| Crystal | System | Functional | Remark | Result |
|---|---|---|---|---|
| amorphous Ga-Zn oxide (Ga:Zn = 1:5) | O atom (neighbours Zn at 1.87 Å (which has 4 O), Zn at 1.91 Å (4 O), Zn at 1.93 Å (4 O)), defect-free, quenched sample 2, 1 eV broadening, energy scale calibrated to ZnO's measured peak | r2SCAN with half a core hole | such values missed their lab check; a learned potential made the glass | oxygen K-edge XAS onset (0.25 Mb cross-section threshold) 531.52 eV; O K-edge absorption centroid position in the 528–548 eV window 538.75 eV; position of the 1st of 3 absorption peaks at the O K edge 536.5 eV; energy of the 2nd of 3 maxima in the oxygen K-edge X-ray absorption spectrum 544.4 eV; position of the 3rd of 3 oxygen K-edge X-ray absorption peaks 547.0 eV |
| amorphous oxide of In and Ga in the atomic ratio 3:1 | O atom (neighbours Ga at 1.87 Å (which has 5 O), Ga at 1.92 Å (4 O), In at 2.33 Å (6 O), In at 2.45 Å (6 O); 1.84 Å from the defect) at an O vacancy (charge +2; the missing O was bonded to 3 In and 1 Ga; nearest metals In at 2.1 Å, Ga at 2.4 Å, In at 2.5 Å, In at 2.7 Å and Ga at 3.3 Å), 1 eV broadening, energies calibrated against the measured ZnO peak | r2SCAN with a full core hole | such values missed their lab check; a learned potential made the glass | oxygen K-edge XAS onset (0.25 Mb cross-section threshold) 532.04 eV; O K-edge absorption centroid position in the 528–548 eV window 538.76 eV; position of the 1st of 3 absorption peaks at the O K edge 533.9 eV; energy of the 2nd of 3 maxima in the oxygen K-edge X-ray absorption spectrum 539.1 eV; position of the 3rd of 3 oxygen K-edge X-ray absorption peaks 542.3 eV |
| InGaZnO4 with an amorphous structure | O atom (of a hydroxyl; neighbours Ga at 1.88 Å (which has 4 O), In at 2.23 Å (6 O); H at 0.992 Å; 0.99 Å from the defect) at interstitial H (charge +1; as a hydroxyl; nearest metals Ga at 2.5 Å, Ga at 2.5 Å, In at 2.8 Å, In at 2.8 Å and Ga at 3.2 Å), 1 eV broadening, energies calibrated against the measured ZnO peak | r2SCAN with a full core hole | such values missed their lab check; a learned potential made the glass; includes a lasting rearrangement of the glass | oxygen K-edge XAS onset (0.25 Mb cross-section threshold) 533.34 eV; O K-edge absorption centroid position in the 528–548 eV window 539.61 eV; position of the 1st of 3 absorption peaks at the O K edge 534.5 eV; energy of the 2nd of 3 maxima in the oxygen K-edge X-ray absorption spectrum 539.2 eV; position of the 3rd of 3 oxygen K-edge X-ray absorption peaks 545.3 eV |
| amorphous In-Ga-Zn oxide (In:Ga:Zn = 2:1:1) | O atom (neighbours Zn at 1.92 Å (which has 4 O), In at 2.04 Å (5 O), In at 2.07 Å (6 O), Ga at 2.33 Å (5 O)), defect-free, quenched sample 6, 1 eV broadening, energy scale calibrated to ZnO's measured peak | r2SCAN with half a core hole | such values missed their lab check; a learned potential made the glass | oxygen K-edge XAS onset (0.25 Mb cross-section threshold) 531.98 eV; O K-edge absorption centroid position in the 528–548 eV window 539.00 eV; position of the 1st of 4 absorption peaks at the O K edge 533.6 eV; energy of the 2nd of 4 maxima in the oxygen K-edge X-ray absorption spectrum 535.2 eV; position of the 3rd of 4 oxygen K-edge X-ray absorption peaks 539.7 eV; O K-edge XAS peak position (4th of 4 peaks) 546.4 eV |
| amorphous oxide of In and Ga in the atomic ratio 2:1 | O atom (neighbours Ga at 1.92 Å (which has 5 O), In at 2.12 Å (6 O), In at 2.17 Å (5 O)), quenched, defect-free, sample ID 7, 1 eV broadening applied, energy calibrant: measured ZnO peak | r2SCAN with half a core hole | such values missed their lab check; a learned potential made the glass | oxygen K-edge XAS onset (0.25 Mb cross-section threshold) 531.21 eV; O K-edge absorption centroid position in the 528–548 eV window 538.79 eV; position of the 1st of 4 absorption peaks at the O K edge 533.5 eV; energy of the 2nd of 4 maxima in the oxygen K-edge X-ray absorption spectrum 537.2 eV; position of the 3rd of 4 oxygen K-edge X-ray absorption peaks 540.9 eV; O K-edge XAS peak position (4th of 4 peaks) 546.4 eV |
| amorphous In-Ga oxide (In:Ga = 1:2) | O atom (neighbours Ga at 1.81 Å (which has 5 O), Ga at 1.87 Å (5 O), In at 2.05 Å (7 O)), defect-free, quenched sample 1, 1 eV broadening, energy scale calibrated to ZnO's measured peak | LAK with a full core hole on r2SCAN geometries | such values missed their lab check; a learned potential made the glass | oxygen K-edge XAS onset (0.25 Mb cross-section threshold) 532.48 eV; O K-edge absorption centroid position in the 528–548 eV window 539.09 eV; position of the 1st of 3 absorption peaks at the O K edge 534.7 eV; energy of the 2nd of 3 maxima in the oxygen K-edge X-ray absorption spectrum 538.7 eV; position of the 3rd of 3 oxygen K-edge X-ray absorption peaks 540.8 eV |
| amorphous Ga-Zn oxide (Ga:Zn = 2:1) | O atom (neighbours Ga at 1.91 Å (which has 3 O), Zn at 1.94 Å (4 O), Zn at 2.11 Å (4 O), Zn at 2.13 Å (4 O); 2.37 Å from the defect) at an O vacancy (charge 0; the missing O was bonded to 2 Ga and 1 Zn; nearest metals Ga at 1.4 Å, Ga at 1.5 Å, Zn at 2.1 Å, Zn at 3.1 Å and Ga at 3.1 Å), 1 eV broadening, energy scale calibrated to ZnO's measured peak | r2SCAN with half a core hole | such values missed their lab check; a learned potential made the glass | oxygen K-edge XAS onset (0.25 Mb cross-section threshold) 531.91 eV; O K-edge absorption centroid position in the 528–548 eV window 538.85 eV; position of the 1st of 2 absorption peaks at the O K edge 535.8 eV; energy of the 2nd of 2 maxima in the oxygen K-edge X-ray absorption spectrum 545.9 eV |
| amorphous In-Ga oxide (In:Ga = 1:5) | O atom (neighbours Ga at 1.93 Å (which has 5 O), Ga at 1.96 Å (4 O), In at 2.10 Å (6 O), In at 2.28 Å (6 O); 3.58 Å from the defect) at an O vacancy (charge +2; the missing O was bonded to 3 Ga; nearest metals Ga at 1.6 Å, Ga at 2.4 Å, Ga at 3.1 Å, In at 3.3 Å and Ga at 3.6 Å), 1 eV broadening, energy scale calibrated to ZnO's measured peak | r2SCAN with a full core hole | such values missed their lab check; a learned potential made the glass; includes a lasting rearrangement of the glass | oxygen K-edge XAS onset (0.25 Mb cross-section threshold) 532.60 eV; O K-edge absorption centroid position in the 528–548 eV window 538.70 eV; position of the 1st of 4 absorption peaks at the O K edge 534.4 eV; energy of the 2nd of 4 maxima in the oxygen K-edge X-ray absorption spectrum 536.6 eV; position of the 3rd of 4 oxygen K-edge X-ray absorption peaks 540.4 eV; O K-edge XAS peak position (4th of 4 peaks) 546.6 eV |
| amorphous oxide of Ga and Zn in the atomic ratio 5:1 | O atom (of a hydroxyl; neighbours Ga at 1.89 Å (which has 4 O), Ga at 1.92 Å (4 O); H at 0.972 Å; 0.97 Å from the defect) at interstitial H (charge +1; as a hydroxyl; nearest metals Ga at 2.4 Å, Ga at 2.5 Å, Ga at 2.9 Å, Ga at 3.1 Å and Zn at 3.3 Å), 1 eV broadening, energies calibrated against the measured ZnO peak | r2SCAN with half a core hole | such values missed their lab check; a learned potential made the glass | oxygen K-edge XAS onset (0.25 Mb cross-section threshold) 534.83 eV; O K-edge absorption centroid position in the 528–548 eV window 540.54 eV; position of the 1st of 2 absorption peaks at the O K edge 539.5 eV; energy of the 2nd of 2 maxima in the oxygen K-edge X-ray absorption spectrum 545.9 eV |
| a-In–Ga–Zn–O with cation ratio In:Ga:Zn = 1:3:6 | O atom (neighbours Zn at 1.94 Å (which has 4 O), Zn at 1.96 Å (4 O), Zn at 1.97 Å (4 O), In at 2.36 Å (6 O)), quenched, defect-free, sample ID 8, 1 eV broadening applied, energy calibrant: measured ZnO peak | r2SCAN with half a core hole | such values missed their lab check; a learned potential made the glass | oxygen K-edge XAS onset (0.25 Mb cross-section threshold) 531.82 eV; O K-edge absorption centroid position in the 528–548 eV window 538.77 eV; position of the 1st of 3 absorption peaks at the O K edge 535.3 eV; energy of the 2nd of 3 maxima in the oxygen K-edge X-ray absorption spectrum 538.4 eV; position of the 3rd of 3 oxygen K-edge X-ray absorption peaks 544.2 eV |
| a-In–Ga–Zn–O with cation ratio In:Ga:Zn = 3:1:1 | O atom (neighbours In at 2.05 Å (which has 6 O), In at 2.05 Å (6 O), In at 2.11 Å (6 O)), quenched, defect-free, sample ID 7, 1 eV broadening applied, energy calibrant: measured ZnO peak | r2SCAN with half a core hole | such values missed their lab check; a learned potential made the glass | oxygen K-edge XAS onset (0.25 Mb cross-section threshold) 531.19 eV; O K-edge absorption centroid position in the 528–548 eV window 538.47 eV; position of the 1st of 2 absorption peaks at the O K edge 533.0 eV; energy of the 2nd of 2 maxima in the oxygen K-edge X-ray absorption spectrum 538.0 eV |
| amorphous oxide of In and Zn in the atomic ratio 2:1 | O atom (neighbours Zn at 2.00 Å (which has 4 O), Zn at 2.01 Å (4 O), In at 2.15 Å (6 O), Zn at 2.20 Å (5 O)), quenched, defect-free, sample ID 2, 1 eV broadening applied, energy calibrant: measured ZnO peak | r2SCAN with half a core hole | such values missed their lab check; a learned potential made the glass | oxygen K-edge XAS onset (0.25 Mb cross-section threshold) 531.61 eV; O K-edge absorption centroid position in the 528–548 eV window 538.41 eV; position of the 1st of 4 absorption peaks at the O K edge 534.5 eV; energy of the 2nd of 4 maxima in the oxygen K-edge X-ray absorption spectrum 537.7 eV; position of the 3rd of 4 oxygen K-edge X-ray absorption peaks 541.0 eV; O K-edge XAS peak position (4th of 4 peaks) 546.1 eV |